Calculated properties

Q: What does r2SCAN+U give for Ti3NbV2(PO4)6 [R3]?
A: The stiffness coefficient c11 is 232 GPa, the stiffness coefficient c12 is 113 GPa, the stiffness coefficient c13 is 93.3 GPa, the stiffness coefficient c33 is 175 GPa, the stiffness coefficient c44 is 59.7 GPa and the stiffness coefficient c14 is -1.3 GPa.

Task: estimate the r²SCAN result for Sr5CaZn6 [Cmmm].
Answer: Ca-site Vzz 0.20 ×10²¹ V/m², EFG asymmetry parameter η at the Ca site 0.28, absolute value of the nuclear quadrupole coupling constant of calcium 0.200 MHz and highest pure quadrupole resonance frequency of calcium 0.043 MHz

Task: estimate the r²SCAN result for Ca3Ir4Si4 [I-43m].
Answer: reflectance at 450 nm 38 %, reflectance at 550 nm 34 %, reflectance at 633 nm 42 % and reflectance at 650 nm 45 %

Q: What does r2SCAN+rVV10 give for Rb2Na2PuSe4 [C2/m]?
A: The electron effective mass m* is 17.00 mₑ.

Task: estimate the r²SCAN result for Ca2MgN [R-3m].
Answer: imaginary part of the dielectric constant due to interband transitions at 0.5 eV 2.6, imaginary part of the dielectric constant due to interband transitions at 0.75 eV 0.85, imaginary part of the dielectric constant due to interband transitions at 1 eV 1.1, imaginary part of the dielectric constant due to interband transitions at 1.25 eV 1.1, imaginary part of the dielectric constant due to interband transitions at 1.5 eV 1.9 and imaginary part of the dielectric constant due to interband transitions at 2 eV 8.4

Q: What does HSE give for Tl2CaCeS4 [P2/m]?
A: The calculated electronic band gap is 1.14 eV.

Task: estimate the r²SCAN result for PdAu3 [I4/mmm].
Answer: stiffness coefficient c11 188 GPa, stiffness coefficient c12 133 GPa, stiffness coefficient c13 157 GPa, stiffness coefficient c33 185 GPa, stiffness coefficient c44 54.1 GPa and stiffness coefficient c66 22.1 GPa

Q: What does r²SCAN give for YSc5Ag4 [P4/mmm]?
A: The G is 32.3 GPa, the Young's modulus (Y) is 84.3 GPa, the Poisson coefficient is 0.31, the ρ is 5.71 g/cc, the bulk modulus of elasticity is 72.7 GPa and the universal anisotropic index is 0.44.

Task: estimate the r²SCAN result for Ag6Zn2Al3 [R-3m].
Answer: Ag 4d projected DOS at the Fermi level (states/eV per Ag atom) 0.053, Zn 3d projected DOS at the Fermi level (states/eV per Zn atom) 0.005 and Al 3p projected DOS at the Fermi level (states/eV per Al atom) 0.31

Task: estimate the r²SCAN result for Pr(OH)2Cl [P21/m].
Answer: shortest O–H bond length 0.96 Å, shortest Pr–O bond length 2.45 Å and shortest H–Cl bond length 2.57 Å

Q: What does r²SCAN give for Ba4CaSb3O12 [Im-3m]?
A: The Ba-site Vzz is 0.75 ×10²¹ V/m², the EFG asymmetry parameter η at the Ba site is 0.00, the absolute value of the nuclear quadrupole coupling constant of barium is 4.26 MHz, the highest pure quadrupole resonance frequency of barium is 2.13 MHz, the Ca-site Vzz is 0.00 ×10²¹ V/m² and the Sb-site Vzz is -24.8 ×10²¹ V/m².

Task: estimate the r2SCAN+rVV10 result for BaSrRhZn [R3m].
Answer: bulk modulus K 24 GPa

Q: What does r2SCAN+rVV10 give for Na2GeSe3 [P2_1/c]?
A: The VB1–VB2 splitting is 0.09 eV.

Q: What does r²SCAN give for Heusler Rh2CuSn [Fm-3m]?
A: The real part of the dielectric constant at a wavelength of 633 nm is -2.5 and the imaginary part of the dielectric function at 633 nm is 20.

Task: estimate the r²SCAN result for Hf2Pd2Ga3 [C2/m].
Answer: volume 16.7 Å3/atom

Task: estimate the HSE result for HoPSe2S2 [P-1] (remark: 4f levels left out).
Answer: calculated electronic band gap 2.59 eV

Q: What does r²SCAN give for Pd8Se2S [C2/m]?
A: The reflectance at 450 nm is 51 %, the reflectance at 550 nm is 52 %, the reflectance at 633 nm is 56 % and the reflectance at 650 nm is 57 %.

Q: What does r²SCAN give for Mg4AgGa2 [Cmmm]?
A: The mean net atomic charge of Mg from Bader analysis is 1.48 e, the mean net atomic charge of Ag from Bader analysis is -1.91 e and the mean net atomic charge of Ga from Bader analysis is -2.00 e.

Q: What does r2SCAN+rVV10 give for Bi2Sn2Te5 [P-3m1]?
A: The Fermi-level density of states is 0.043 per eV per atom.

Task: estimate the r²SCAN result for TiCoZnAl [F-43m].
Answer: volume 13.3 Å3/atom

Task: estimate the r²SCAN result for KBa2Bi2O7 [I4mm].
Answer: plasma energy 2.58 eV, RMS Fermi velocity 6.17 ×10⁵ m/s, ρ0 × λ 58.3 ×10⁻¹⁶ Ω m², ħω_p,min 0.24 eV, maximum plasma frequency 3.15 eV and ρλ product along the best axis 39.4 ×10⁻¹⁶ Ω m²

Task: estimate the r2SCAN+U result for TlFe(SeO4)2 [R-3].
Answer: ΔE_hull 0.0 meV/atom, ρ 4.98 g/cc and ΔHf (incl. SOC) -1.026 eV per atom

Task: estimate the r²SCAN result for Mg9In4 [I4/m].
Answer: bare Drude plasma energy 6.69 eV, minimum unscreened plasma energy over polarizations 6.53 eV, lowest plasmon energy 11.38 eV, negative of the ratio of the real to the imaginary part of the permittivity at 633 nm 1.9, solar absorptance of an opaque sample 14 % and luminous transmittance T_lum for a 10 nm thin film 17 %

Q: What does r²SCAN give for CuAg2In2 [C2/c]?
A: The In-site Vzz is -8.48 ×10²¹ V/m², the EFG asymmetry parameter η at the In site is 0.65, the absolute value of the nuclear quadrupole coupling constant of indium is 158 MHz and the highest pure quadrupole resonance frequency of indium is 25.4 MHz.